First-principles data

Q: What does r2SCAN give for a (105)-oriented surface of Ti2RuPd2 (space group I4/mmm)?
A: The work function is 4.42 eV.

Task: estimate the r2SCAN result for a (331)-oriented surface of ScCo2Si (space group Fm-3m).
Answer: work function 3.56 eV

Task: estimate the r2SCAN result for a (0001)-oriented surface of Sc3Pb2N2 (space group R-3m).
Answer: work function 4.66 eV

Task: estimate the r2SCAN result for a (210)-oriented surface of A15 Nb3In.
Answer: work function 4.10 eV

Task: estimate the r²SCAN+rVV10 result for the (100) surface of Sr3Nb2O7 (space group I4/mmm).
Answer: work function 2.27 eV

Task: estimate the r2SCAN result for a (001)-oriented surface of MoIrB (space group Pnma).
Answer: work function 4.31 eV

Q: What does r2SCAN give for a (11-22)-oriented surface of Sc2Co3Al (space group P6_3/mmc)?
A: The work function is 3.81 eV.

Task: estimate the r2SCAN result for a (100)-oriented surface of ZrTaC (space group F-43m).
Answer: work function 3.67 eV

Task: estimate the r2SCAN result for a (103)-oriented surface of CuAgAu2 (space group P4/mmm).
Answer: work function 4.75 eV

Task: estimate the r2SCAN result for a (210)-oriented surface of Co2FeGa (space group Fm-3m).
Answer: work function 4.33 eV

Task: estimate the r2SCAN result for a (001)-oriented surface of NaRh2H7 (space group Cmmm).
Answer: work function 3.59 eV

Q: What does r2SCAN give for a (001)-oriented surface of Cu3Hg2Al2 (space group I4/mmm)?
A: The work function is 4.50 eV.